- ytterbium tin chloride (YbSnCl$_{4}$) (space group P2/m): DFT-r2SCAN G 6 GPa, elastic modulus (E) 16 GPa
- silver hafnium fluoride (AgHfF$_{7}$) (space group P2$_{1}$): r2SCAN+rVV10 cell volume per atom 12.7 Å3/atom
- Ag5Al (space group P-62m), (11-21) surface: DFT-r2SCAN γ$_{surf}$ 1.03 J m⁻²
- Hg3GaF6 (space group R-3m): r2SCAN+rVV10 computed bandgap energy 1.83 eV